{"compound": "Ca₂SrBaP₂O", "space_group": "I4mm, tetragonal", "system": "+0.5% strain applied along the [001] axis", "method": "HSE06", "calculated E_gap [eV]": 1.50}
{"compound": "SnCdLi₂TeSe₃", "space_group": "Cm, monoclinic", "method": "PBEsol", "electron band mass [mₑ]": 0.15}
{"compound": "In₂KCsO₂", "space_group": "Cm, monoclinic", "method": "LDA", "calculated minimum direct energy gap [eV]": 1.181}
{"compound": "Cu₂Rh", "space_group": "P6̄2m, hexagonal", "method": "PBEsol", "elastic constant C13 [GPa]": 138.2, "elastic constant C33 [GPa]": 316.5, "elastic constant C44 [GPa]": 7.69, "maximum spin magnetic moment on a single atom [Bohr magnetons]": 0.109, "Hill-averaged Poisson ratio": 0.436}